| Crystal | Symmetry | System | Functional | Remark | Result |
|---|---|---|---|---|---|
| 4H-SiC | - | defect pair of a magnesium dopant on a silicon site and a magnesium dopant on a silicon site, hk configuration on the Si sublattice, M = 2 μB (q = 0) and 3 μB (q = -1), metastable geometry in the -1 charge state | DD-r2SCAN | the spin is unsure; may be a broken-symmetry spin state; such values missed their lab check | E$_{em}$^vert (e⁻ capture, initial q = 0) 2.26 eV; vertical photoionisation energy for electron release from charge state -1 2.92 eV; vertical emission energy for radiative capture of a hole by the defect in charge state -1 0.58 eV; vertical excitation energy from the VBM to the defect level, initial charge state 0 1.25 eV |
| monoclinic HfO$_2$ | #14 | defect pair of a carbon dopant on an oxygen site and a lanthanum dopant on a hafnium site, 3-fold Hf-coordinated O site, mean distance 2.08 Å, total magnetic moment 1 μB for q = +2 and 2 μB for q = +1, metastable configuration for q = +1 | r2SCAN meta-GGA | it has rearranged away from the named sites; one charge is never the lowest (negative U); a lower electronic state was found; the host also self-traps holes; such energies were too low in their lab check | vertical emission energy for radiative capture of a hole by the defect in charge state +1 2.20 eV; vertical excitation energy from the VBM to the defect level, initial charge state +2 4.17 eV |
| HfZrO4 | Pc | N on O's site, on the O site with 1 Hf + 2 Zr neighbours at a mean 2.11 Å, net spin 0 μB at charge +3 and 1 μB at charge +2, in a metastable form at charge +2 | HSE06 hybrid DFT | it has rearranged away from the named sites; a lower electronic state was found; such energies were too low in their lab check | E$_{em}$^vert (e⁻ capture, initial q = +3) 0.35 eV |
| wurtzite GaN | #186 | defect pair of a gallium-site vacancy and interstitial fluorine, μ$_{tot}$(q = -1) = 1 μB, μ$_{tot}$(q = -2) = 0 μB | r2SCAN meta-GGA | the spin is unsure; such energies were too low in their lab check | E$_{em}$^vert (e⁻ capture, initial q = -1) 0.36 eV; vertical photoionisation energy for electron release from charge state -2 1.21 eV; vertical emission energy for radiative capture of a hole by the defect in charge state -2 1.16 eV; vertical excitation energy from the VBM to the defect level, initial charge state -1 2.01 eV |
| bixbyite In$_2$O$_3$ | - | magnesium dopant on an indium site, In site with 6 O ligands, mean bond length 2.19 Å, net spin moment 2 μB when the charge is +1 and 1 μB when it is 0 | HSE06 hybrid DFT | the same atoms are lower as another defect; such energies were too low in their lab check | E$_{em}$^vert (e⁻ capture, initial q = +1) 1.03 eV |
| α-quartz SiO$_2$ | - | defect pair of a hafnium dopant on a silicon site and interstitial fluorine, total spin moment of 0 μB in the +1 charge state and 1 μB in the 0 charge state, with a metastable structure in the 0 charge state | DD-r2SCAN | it has rearranged away from the named sites; the same atoms are lower as another defect; a lower electronic state was found; such values missed their lab check | E$_{em}$^vert (e⁻ capture, initial q = +1) 0.61 eV; vertical excitation energy from the VBM to the defect level, initial charge state +1 9.97 eV |
| 2H-AlN | - | defect pair of a boron dopant on an aluminum site and interstitial hydrogen, μ$_{tot}$(q = +1) = 0 μB, μ$_{tot}$(q = 0) = 1 μB | r2SCAN meta-GGA | one charge is never the lowest (negative U); such energies were too low in their lab check | E$_{em}$^vert (e⁻ capture, initial q = +1) 0.38 eV; vertical photoionisation energy for electron release from charge state 0 2.42 eV; vertical emission energy for radiative capture of a hole by the defect in charge state 0 2.48 eV; vertical excitation energy from the VBM to the defect level, initial charge state +1 4.52 eV |
| beta-Si$_3$N$_4$ | #176 | defect pair of a germanium dopant on a silicon site and a hafnium dopant on a silicon site, μ$_{tot}$(q = 0) = 0 μB, μ$_{tot}$(q = -1) = 1 μB | r2SCAN meta-GGA | one charge is never the lowest (negative U); the pair isn't bound at some charges; such energies were too low in their lab check | E$_{em}$^vert (e⁻ capture, initial q = 0) 0.09 eV; vertical photoionisation energy for electron release from charge state -1 2.08 eV; vertical emission energy for radiative capture of a hole by the defect in charge state -1 2.91 eV; vertical excitation energy from the VBM to the defect level, initial charge state 0 4.90 eV |